Computed values

Calculations on LiMoOF4 in P4/n (temperature: 300) with Boltzmann equation in r2SCAN+U+rVV10 (remark: without scattering by spins) yield a mean lattice thermal conductivity at 300 K by the Boltzmann equation in r2SCAN+U of 2.56 W/(m K), a lattice thermal conductivity in r2SCAN+U with dispersion forces at 300 K in the worst direction of 1.85 W/(m K) and a ratio of the best direction's lattice thermal conductivity to the worst's at 300 K by the Boltzmann equation in r2SCAN+U of 2.16.

Calculations on TiVOs6B16 in R3m with r²SCAN yield a resistivity at 300 K of 46.5 μΩ cm.